Computed values

| crystal | space group | case | method | remark | result |
|---|---|---|---|---|---|
| gas-phase dissociative ionization e⁻ + HfCp(NMe2)2 → HfCp(NMe2) + NMe2⁺ (rearranged) + 2 e⁻ | - | - | ωB97M-V//ωB97X-D3(BJ) | not checked against measurements; spin-contaminated | thermochemical threshold at 0 K 9.63 eV |
| cubic In2O3 | - | (Mg_In–N_O) defect complex, charge +1, spin 1/2, on the In site with 6 O at a mean 2.19 Å, about C1 symmetry, nucleus: N with 1 O at 1.37 Å, 2 In at 2.27 to 2.29 Å and 1 Mg at 2.34 Å, part of the defect and with the most spin | r2SCAN on HSE06 geometries | - | ¹⁴N NQCC -5.66 MHz; spin density integrated over the atom's Voronoi cell 0.670 electrons |
| a bilayer of GaSe-type GaInS2 (S-In-Ga-S from the bottom) on HfSe2 in AbC BaaB stacking | - | sites lettered from the bottom, anions in capitals, strained to a common lattice | rev-vdW-DF2 | not checked against measurements | electrostatic potential difference (vacuum above minus vacuum below) 243.7 mV; interlayer C-mode frequency (rigid-layer approximation) 11.7 cm^-1; interlayer breathing frequency ωLB in the rigid-layer model 27.3 cm^-1 |
| SiC | P63mc | Ti on Si's site at the threading edge (a-type) dislocation, 4H polytype, Burgers vector 1/3⟨11-20⟩, line along [0001], glide plane (1-100), lowest core structure found, one defect per 10.1 Å of line | dielectric-dependent r2SCAN hybrid on r2SCAN geometries | the same calculation in r2SCAN missed its lab check in Si; may not be converged with the cell's size; a better reconstructed core would probably bind less | defect–dislocation binding energy for q = 0, positive for attraction 2.56 eV |
| alpha-quartz SiO2 | - | Ir_i, charge 0, spin 1/2, about C1 symmetry, nucleus: Si with 4 O at 1.64 to 2.03 Å and 1 Ir at 2.25 Å, 2.25 Å from the atom with the most spin | DD-PBE0 on HSE06 geometries | the isotropic part lacks core polarization | isotropic hyperfine interaction with the ²⁹Si nucleus 43.2 MHz; anisotropic part b of the silicon-29 hyperfine interaction (where A∥ = a + 2b) 1.32 MHz |
| monoclinic HfO2 | - | (Ba_Hf–Zr_Hf) defect complex, charge -1, spin 1/2, about C1 symmetry, nucleus: O with 2 Hf at 2.00 to 2.07 Å, 1 O at 2.04 Å and 1 Ba at 2.45 Å, 2.04 Å from the atom with the most spin | HSE06 | this charge is never the stable one | isotropic hyperfine parameter a for ¹⁷O -65.7 MHz; axial component of the ¹⁷O hyperfine tensor, (A∥ − A_iso)/2 -73.9 MHz; ¹⁷O quadrupole coupling constant -6.55 MHz; EFG asymmetry parameter η 0.36; spin density integrated over the atom's Voronoi cell 0.437 electrons; s-orbital spin population in the atom's PAW sphere 0.011 electrons |
| fluorinated rutile TiO2(110), with 5.2 terminal F and 5.2 bridging F per nm² | - | - | HSE06//r2SCAN+rVV10 | this level lies at the slab's back; the surface is metastable, as it has a lower form; a thin slab's edges, which may be those of its other face | valence band maximum relative to vacuum -9.91 eV |
| aqueous conversion of [Fe(CN)2(H2O)4]⁺ (octahedral, doublet, ligand bound by 2 C) to [Fe(CN)2(H2O)4]⁺ (octahedral, sextet, ligand bound by 2 C) | - | ligand, in any protonation state: cyanide | LC-ωPBE-D3(BJ)/SMD//B3LYP-D4 with no outer waters | not checked against measurements | standard Gibbs free energy change at 25 °C 15.5 kJ/mol |
| aqueous Si-O scission with F⁻ as the etching species (Si(OH)2F-OSiH3 cluster for SiO2) | - | 6 further explicit waters, etchant at 1 mol/L, associative path | ωB97M-V/C-PCM//B3LYP-D4 | this method missed its lab check | ΔG(separated reactants → reactant complex) at 25 °C 0.0 kJ/mol; ΔG‡(TS1) vs. separated reactants (Si–F formation, 25 °C) 19.5 kJ/mol; Gibbs energy of the addition intermediate at 25 °C measured from the isolated reactants -8.2 kJ/mol; relative free energy of TS2 at 25 °C (Si-O cleavage, separated reactants taken as zero) 51.2 kJ/mol; product-complex free energy at 25 °C, referenced to the free reactants 15.9 kJ/mol |
| aqueous half-reaction [TiF2(OH)3(H2O)]⁻ + H⁺ + e⁻ → [TiF2(OH)2(H2O)2]⁻ | - | - | PBE0-D3(BJ)/SMD//B3LYP-D4 with no outer waters | the same calculation in ωB97M-V/SMD missed its lab check; the method's mean absolute error on like measurements is 0.38 V | standard-state reduction potential referenced to SHE -0.53 V |
| near-interface oxygen vacancy in a-HfO2/a-SiO2 | - | 1.5 Å into the amorphous SiO2 from interface 1 | r²SCAN | one site in one model; the carrier is trapped on other atoms nearby; the same calculation in HSE06 missed its lab check | thermodynamic charge-state transition energy (0/-1) measured from the valence band top of amorphous HfO2 4.44 eV |
| amorphous multicomponent oxide with In, Ga and Zn cations in a mole ratio of 2:1:3 | - | Ga atom (bonded to 5 O; 3.77 Å from the defect) at interstitial H (charge -1; as a hydroxyl; nearest metals Zn at 2.5 Å, Zn at 2.5 Å, In at 2.7 Å, Ga at 2.7 Å and Zn at 3.2 Å) | r²SCAN | such values missed their lab check; a learned potential made the glass; it may ionize in a larger cell; metals trap two of the electrons, and in HSE06 such forms are almost never as stable as charge +1 | ⁷¹Ga C_Q 6.3 MHz; EFG asymmetry parameter η 0.65 |
| reaction AlH(Cp)* → Al(Cp)* + H* on Al-terminated D023-ZrAl3(110) | - | - | r2SCAN+rVV10//rev-vdW-DF2 | this method puts whole depositions too far uphill | reaction energy for separately adsorbed reactants and products -0.01 eV |
| MoC | P-6m2 | vacancy-assisted Si migration, on Mo's site, paired with a vacancy of Mo | r²SCAN | not checked against measurements; activation energies built on it missed their lab check | migration barrier within the (001) plane 2.88 eV; Em (3D), upper bound 3.57 eV; highest saddle-point energy for solute jumps, relative to the most stable solute–vacancy pair 0.79 eV |
| clean Co(0001) surface | - | surface Co atom (bonded to 9 Co, and to Mg of the adsorbate; 0.1 Å below the adsorbate-free surface's top heavy atom; one of 3 alike) beside intact adsorbed MgCp2, coverage 1.19 per nm² | r2SCAN on r2SCAN+rVV10 geometries | partly dissociated, with a bond stretched by over 18%; at best metastable, as a reacted form is lower | Bader charge on Co in the ground state -0.31 e; final-state Bader charge of Co, including the core-hole charge -0.36 e; local spin magnetic moment on Co in the ground state 1.76 μ_B; m_spin at the Co site (core hole present) 0.45 μ_B; difference between the highest and lowest initial-state Co 2p3/2 shifts of like atoms 0.08 eV |
| monoclinic Ga2O3 | - | vanadium incorporated on the Ga sublattice, charge +1, spin 1/2, on the Ga site with 6 O at a mean 2.00 Å, about Cs symmetry, nucleus: O with 1 V at 1.87 Å and 2 Ga at 1.89 Å, 1.87 Å from the atom with the most spin | r2SCAN on HSE06 geometries | in a test radical the isotropic part was over 25% off the all-electron value | isotropic hyperfine parameter a for ¹⁷O 7.21 MHz; axial component of the ¹⁷O hyperfine tensor, (A∥ − A_iso)/2 2.01 MHz |
| zinc-blende ZnS(110), with one H2S for each top Zn, a third of them split into SH and H | - | band of the antisymmetric Si-C stretch of CH3 bonded to Si (mixed with the rock of CH3 bonded to Si; one mode per cell) at the reacting site after the step S-H* + SiMe3(NMe2) → S-SiMe3* + HNMe2, 1.2 nm² cell | rev-vdW-DF2 | not checked against measurements; the product may have lower forms | IIR per cell (E ⊥ surface) 0.0 km/mol |
| TaP | I4_1md | unsupported 0.57-nm-thick nanosheet with (001) faces, made, 4 atomic layers, unlike faces with the top one Ta-terminated, with 9 O atoms/nm² adsorbed in an ordered layer on the top face, 300 K, current along the less conductive in-plane <100> axis | PBEsol + non-self-consistent spin-orbit coupling on rescaled r2SCAN geometries | not checked against measurements | width-normalized ballistic conductance at ΔEF = -0.2 eV 2.92 G₀/nm; width-normalized ballistic conductance at ΔEF = -0.1 eV 2.86 G₀/nm; width-normalized ballistic conductance at ΔEF = +0.1 eV 3.12 G₀/nm; width-normalized ballistic conductance at ΔEF = +0.2 eV 3.21 G₀/nm |
| amorphous multicomponent oxide with In, Ga and Zn cations in a mole ratio of 2:3:1 | - | O atom (bonded to 2 In and 1 Ga; to 3 In and 1 Ga without the defect; 3.42 Å from the defect) at interstitial H (charge -1; as a hydroxyl; nearest metals Zn at 2.4 Å, Ga at 2.6 Å, In at 2.7 Å, In at 2.8 Å and Ga at 3.0 Å) | r²SCAN | not checked against measurements; a learned potential made the glass; it may ionize in a larger cell; metals trap two of the electrons, and in HSE06 such forms are almost never as stable as charge +1; without the cell's charged background, about 0.2 eV higher per unit of positive charge; with the core hole its sign may differ | O 1s BE shift (initial state only) vs. mean O BE of the defect-free film -0.44 eV; initial-state O 1s core-level shift (CLS) from the same atom's binding energy in the pristine structure -0.09 eV |
| GB diffusion of Zn in the Σ5 (210)[001] symmetric tilt GB of fcc Rh | - | - | RPBE | the same calculation in r2SCAN missed its lab check | activation energy for migration of the Zn–vacancy pair on Rh sites along [001] 1.13 eV; activation energy for migration of the Zn–vacancy pair on Rh sites along [1-20] 1.37 eV; barrier to zinc migration by an interstitial or interstitialcy mechanism along [001] 1.08 eV; barrier to zinc migration by an interstitial or interstitialcy mechanism along [1-20] 1.47 eV |
| GB diffusion of C in the Σ5 (310)[001] symmetric tilt GB of fcc Ir | - | - | r²SCAN | this method missed its lab check | total activation energy for diffusion along [001] 0.75 eV; total activation energy for diffusion along [1-30] 1.03 eV; activation energy in the easiest direction minus the bulk value -0.80 eV; ΔQ + E_seg for the direction of lowest activation energy, with ΔQ = Qgb − Q_bulk -2.72 eV |
| O-deficient, Al-doped monoclinic ZrO2 (P21/c), 12.5% of cation sites holding Al and 3.12% of O sites empty for charge neutrality | - | clamped to the polar phase's (001) plane at +2% biaxial strain, in its own lowest orientation, one quasi-random Zr28Al4O62 cell | r2SCAN+rVV10 | not checked against measurements | shortest lattice parameter of the pseudocubic cell 5.081 Å; intermediate pseudocubic lattice parameter 5.115 Å; longest pseudocubic lattice constant 5.382 Å |
| perovskite SrZrO3 with 1 Zn for Sr in 8 formula units | - | stress-free, space group Pm, pseudocubic axes a ≤ b ≤ c | LDA | the same calculation in PBEsol on the r2SCAN+rVV10 structure missed its lab check | a-axis high-frequency permittivity ε∞ 4.75; ion-clamped dielectric constant along b 4.66; ε^∞_cc 4.63 |
| reaction SiCl4* → SiCl3* + Cl* on Si-terminated CoSi2(111) precovered with 0.7 iPr-dad per nm² | - | 1.49 nm² cell, iPr-dad: 1,4-diisopropyl-1,4-diazabutadiene | rev-vdW-DF2 | this method missed its lab check on clean surfaces' barriers | Ea from the adsorbed reactant 0.93 eV; apparent activation energy relative to the gas-phase reactant 0.41 eV |